Simulation summary

[r2SCAN meta-GGA] Cs3LaY2S6 (Cm): formation energy = -2.2 eV per atom
[GGA-PBEsol] tetragonal Al2GeS (I-42d): formation energy = -0.4 eV per atom
[SCAN] trigonal NaCaLaH6 (sodium calcium lanthanum hydride) (P3) (remark: doubtful: it includes the strain energy of another functional's geometry): formation energy = -0.6 eV per atom
[DFT-LDA] orthorhombic Ag2CuAl intermetallic (Pmmm): formation energy = -0.1 eV per atom
[r2SCAN+rVV10] orthorhombic InGa4Sb5 (indium gallium antimonide) (Imm2) (remark: doubtful: it includes the strain energy of another functional's geometry): formation energy = -0.2 eV per atom
[optB86b-vdW] tetragonal SrMg2H6 (strontium magnesium hydride) (P4/mmm): formation energy = -0.4 eV per atom
[SOGGA] tetragonal Pb5SSe3Te (I4mm): formation energy = -0.5 eV per atom
[HSE06 hybrid DFT] tetragonal Sr4PbO5 (strontium lead oxide) (I4): formation energy = -2.4 eV per atom
[OFR2] cubic Ba3CaSe4 (barium calcium selenide) (Pm-3m): formation energy = -2.1 eV per atom
[HSE06 hybrid DFT] hexagonal IrSi2 (iridium silicide) (P-62m): formation energy = -0.3 eV per atom
[GGA-PBEsol] monoclinic Cs4AuBr2Cl (P2/m): formation energy = -1.5 eV per atom
[GGA-PBEsol] monoclinic Fe2Sb2O7 (C2/m) (remark: not the ground state; doubtful): formation energy = -1.1 eV per atom
[HSE06 hybrid DFT] Ca2MgZnGa4Al2 (C222): formation energy = -0.4 eV per atom
[r2SCAN+rVV10] tetragonal ScFeGa5 intermetallic (P4/mmm): formation energy = -0.3 eV per atom
[GGA-PBEsol] Ba3Zr2PbO9 (P-3m1): formation energy = -2.9 eV per atom
[rVV10] Sn2TiS2Se4 (P3m1): formation energy = -0.6 eV per atom
[r2SCAN meta-GGA] In3Bi2 (P-3m1): formation energy = 0.0 eV per atom
[PET-OMat-S (machine-learned potential)] tetragonal VNb2Pt intermetallic (P42/mmc): formation energy = -0.4 eV per atom
[SevenNet-0 (machine-learned potential)] rhombohedral MgCdZn3Se5 (magnesium cadmium zinc selenide) (R3m): formation energy = -0.8 eV per atom
[PET-OMAD-S (machine-learned potential)] triclinic Na5LiCl3Br3 (P1): formation energy = -1.7 eV per atom
[r2SCAN meta-GGA] cubic CuNi3In4 intermetallic (Im-3m): formation energy = -0.1 eV per atom
[r2SCAN+rVV10] tetragonal Ni2CuIn intermetallic (P4/mmm): formation energy = -0.1 eV per atom
[GGA-PBEsol] PtP2 (C2/c): formation energy = -0.6 eV per atom
[r2SCAN meta-GGA] antiperovskite Rb3AuO (Pm-3m): formation energy = -0.8 eV per atom